Calculated properties

At the r²SCAN on HSE06 geometries level, a complex of an As-on-Ga antisite and a Ga vacancy defect in GaAs (gallium arsenide) (charge 0, spin 1/2, about C1 symmetry, nucleus: As with 4 Ga at 2.45 to 2.47 Å, 4.05 Å from the atom with the most spin) (remark: probably depends on the cell's size; rough, as it's sensitive to the k-mesh) shows an arsenic-75 quadrupolar coupling constant CQ of 8.02 MHz.